Zn3GeTe2F6 [C2] by r²SCAN → elastic constant C44 30.5 GPa, elastic constant C55 20.7 GPa, elastic constant C66 21.3 GPa, elastic constant C15 17.3 GPa, elastic constant C25 3.0 GPa, elastic constant C35 5.0 GPa
CuAlSnSe4 [I-4] by r²SCAN+rVV10 and r²SCAN → elastic constant C16 0.7 GPa
Zn3TeSe2 [Cc] by r²SCAN+rVV10 and r²SCAN → elastic constant C44 24.5 GPa, elastic constant C55 24.3 GPa, elastic constant C66 31.6 GPa, elastic constant C15 10.0 GPa, elastic constant C25 -10.0 GPa, elastic constant C35 -0.2 GPa
AgB3O5 [Pna21] by r²SCAN → elastic constant C44 55.6 GPa, elastic constant C55 64.7 GPa, elastic constant C66 80.3 GPa
CuInAl4Se8 [C2] by r²SCAN → elastic constant C11 78.2 GPa, elastic constant C12 34.6 GPa, elastic constant C13 12.2 GPa, elastic constant C22 63.3 GPa, elastic constant C23 33.3 GPa, elastic constant C33 78.3 GPa
CsTi3O(PO4)(P2O7)2 [Cm] by r²SCAN → elastic constant C11 135 GPa, elastic constant C12 61.5 GPa, elastic constant C13 62.4 GPa, elastic constant C22 176 GPa, elastic constant C23 56.9 GPa, elastic constant C33 220 GPa
Cu2VO3(AsO4) [Cm] by r²SCAN and HSE06 → elastic constant C11 37.3 GPa, elastic constant C12 36.0 GPa, elastic constant C13 56.3 GPa, elastic constant C22 201 GPa, elastic constant C23 103 GPa, elastic constant C33 179 GPa
AuAsSe [Pca21] by r²SCAN+rVV10 and r²SCAN → elastic constant C44 40.7 GPa, elastic constant C55 9.8 GPa, elastic constant C66 5.6 GPa
BaNb2O6 [C2221] by r²SCAN → elastic constant C11 158 GPa, elastic constant C12 39.4 GPa, elastic constant C13 30.7 GPa, elastic constant C22 227 GPa, elastic constant C23 86.9 GPa, elastic constant C33 202 GPa
Na6MnO4 [P63mc] by r²SCAN+U and HSE06 → elastic constant C11 92.7 GPa, elastic constant C12 51.9 GPa, elastic constant C13 31.6 GPa, elastic constant C33 109 GPa, elastic constant C44 26.9 GPa
orthorhombic silver thiogallate by r²SCAN → elastic constant C44 21.0 GPa, elastic constant C55 17.5 GPa, elastic constant C66 19.0 GPa
Zn2TeS [Cm] by r²SCAN → elastic constant C46 8.4 GPa
Cu2MnSiTe4 [I-42m] by r²SCAN+rVV10 and PBEsol+U → elastic constant C11 75.9 GPa, elastic constant C12 49.1 GPa, elastic constant C13 46.3 GPa, elastic constant C33 74.4 GPa, elastic constant C44 29.9 GPa, elastic constant C66 31.3 GPa
Ag3InAl2Se6 [I-4] by r²SCAN+rVV10 and r²SCAN → elastic constant C16 0.3 GPa
CsSi(P2O7)F [P21] by r²SCAN → elastic constant C44 11.2 GPa, elastic constant C55 21.2 GPa, elastic constant C66 50.0 GPa, elastic constant C15 -3.8 GPa, elastic constant C25 -7.2 GPa, elastic constant C35 0.2 GPa
CuGa3P2Se2 [P-4m2] by r²SCAN → elastic constant C11 146 GPa, elastic constant C12 31.5 GPa, elastic constant C13 59.1 GPa, elastic constant C33 116 GPa, elastic constant C44 53.3 GPa, elastic constant C66 29.0 GPa
GaAlTeS [P3m1] by r²SCAN+rVV10 and r²SCAN → elastic constant C11 97.0 GPa, elastic constant C12 25.2 GPa, elastic constant C13 11.0 GPa, elastic constant C33 27.3 GPa, elastic constant C44 7.4 GPa, elastic constant C14 4.4 GPa
ZnAl2Se2S2 [C2] by r²SCAN → elastic constant C11 102 GPa, elastic constant C12 38.6 GPa, elastic constant C13 11.8 GPa, elastic constant C22 73.9 GPa, elastic constant C23 37.3 GPa, elastic constant C33 86.5 GPa
Ba5Mo2O10 [Cc] by r²SCAN+U and PBEsol+U → elastic constant C11 109 GPa, elastic constant C12 50.1 GPa, elastic constant C13 56.9 GPa, elastic constant C22 106 GPa, elastic constant C23 63.3 GPa, elastic constant C33 166 GPa
LiB6C [Amm2] by r²SCAN → elastic constant C44 161 GPa, elastic constant C55 278 GPa, elastic constant C66 114 GPa
Ag2CdSiTeS3 [Cm] by r²SCAN → elastic constant C44 22.4 GPa, elastic constant C55 17.3 GPa, elastic constant C66 10.0 GPa, elastic constant C15 0.3 GPa, elastic constant C25 0.5 GPa, elastic constant C35 2.1 GPa
CdBeTe2 [Cm] by r²SCAN+rVV10 and r²SCAN → elastic constant C46 6.0 GPa
SrLa3MgAlO8 [Amm2] by r²SCAN → elastic constant C11 275 GPa, elastic constant C12 79.8 GPa, elastic constant C13 110 GPa, elastic constant C22 265 GPa, elastic constant C23 101 GPa, elastic constant C33 263 GPa
chalcopyrite GaAlN2 by r²SCAN → elastic constant C11 296 GPa, elastic constant C12 158 GPa, elastic constant C13 158 GPa, elastic constant C33 298 GPa, elastic constant C44 177 GPa, elastic constant C66 176 GPa